gaseous GeCl2(SMe2), name: dichloro(dimethyl sulfide)germanium
functional: ωB97M-V//ωB97X-D3(BJ)
Ge 4p share of the extra electron's orbital in the fragmented anion: 85 %
Cl 3p share of the extra electron's orbital in the fragmented anion: 12 %
root-mean-square radius of the extra electron's orbital in the fragmented anion: 1.9 Å